Computed values

| crystal | symmetry | case | functional | remark | result |
|---|---|---|---|---|---|
| Y₂C₃N₆ | No. 12 | (001) plane strained biaxially by +1.2% | DFT-r2SCAN | without LO-TO splitting | highest optical phonon frequency at Γ 2096 cm^-1 |
| CsScS₂ | No. 194 | - | PET-MAD-S 1.6 (machine-learned potential) | - | Voigt–Reuss–Hill shear modulus 28.16 GPa; VRH-averaged elastic modulus E 71.05 GPa; elastic stiffness c11 87.00 GPa; elastic stiffness c12 31.48 GPa; elastic stiffness c13 25.25 GPa; elastic stiffness c33 110.6 GPa |
| InAlS₂ | No. 62 | - | PET-OMat-S (machine-learned potential) | - | mean atomic volume 25 Å³ per atom |
| BaCd3Te4 | P4/mmm | - | rev-vdW-DF2 | - | E_f -0.6 eV/atom |
| MgCdZnTeO₆ | No. 146 | - | DD-RSH-CAM | - | calculated minimum vertical band gap 5.163 eV |
| zirconium monosilicide (ZrSi) | No. 225 | - | DFT-r2SCAN | - | electronic density of states near the Fermi level (within about 0.2 eV) 0.222 states/eV per atom; ⟨vF⟩ 4.641 10⁵ m/s; Voigt–Reuss–Hill shear modulus 49.99 GPa; VRH-averaged elastic modulus E 131.2 GPa; ΔE (vs. Cmcm phase) 229.5 meV atom⁻¹; ν_VRH 0.312 |
| MnRh | Pm-3m | +1.6% biaxial strain in the (110) plane | CHGNet 0.3.0 (machine-learned potential) | - | lowest zone-center optical phonon frequency (negative if imaginary) 29.98 cm^-1 |
| Hg₂Zn₃S₄Se | No. 160 | - | PET-OMat-S (machine-learned potential) | without LO-TO splitting | highest optical phonon frequency at Γ 313 cm^-1 |
| LiBaAlSb₂ | No. 119 | - | PET-OMat-S (machine-learned potential) | - | mean atomic volume 29 Å³ per atom |
| Ca₆Si₂SO | No. 12 | - | BEEF-vdW | - | mean atomic volume 25 Å³ per atom |
| MgHgZn₂Se₄ | No. 156 | - | WC | doubtful: it includes the strain energy of another functional's geometry | E_f -0.7 eV/atom |
| Co₅Ni | No. 123 | - | r2SCAN-L | - | magnetic moment 1.5 μ_B/atom |
| Rb₂IBrF₂ | No. 63 | - | PET-MAD-S 1.6 (machine-learned potential) | - | bulk modulus 22 GPa |
| InHCl | I4/mmm | at 4 GPa | HISS | without LO-TO splitting | highest optical phonon frequency at Γ 4404 cm^-1 |
| Hf2SnSiO8 | Cmm2 | - | DFT-r2SCAN | - | electron effective mass m* 0.61 m_e |
| Ca₂MgH₆ | No. 164 | - | PET-OMAD-S (machine-learned potential) | - | E_f -0.5 eV/atom |
| gallium(I) chloride (GaCl) | No. 12 | shear strain of +2.4% between the [100] and [010] directions | HSE06+D3 | without LO-TO splitting | highest optical phonon frequency at Γ 321 cm^-1 |
| MgCd₄Te₂Se₃ | No. 1 | - | PET-OMat-S (machine-learned potential) | - | mean atomic volume 32 Å³ per atom |
| InGa₂AlO₆ | No. 148 | (0001) plane strained biaxially by +1.5% | MACE-MPA-0 (machine-learned potential) | - | mean atomic volume 11 Å³ per atom |
| LaAuSe₂ | No. 12 | (001) plane strained biaxially by -3% | SevenNet-0 (machine-learned potential) | - | elastic strain energy 6.961 meV atom⁻¹; average in-plane normal stress (+ tensile, − compressive) -1.240 GPa |
| Cu₂AlGaTe₄ | No. 82 | - | r2SCAN-L | - | directional harmonic mean hole mass ⟨1/mh*⟩⁻¹ 0.246 m_e |
| KAgF₆ | No. 166 | P = 1.5 GPa | DSH | - | calculated minimum vertical band gap 6.237 eV |
| V₄C | No. 141 | - | DFT-r2SCAN | - | E_f -0.3 eV/atom |
| AuPt₂ | No. 12 | - | HSE12s | - | mean atomic volume 16 Å³ per atom |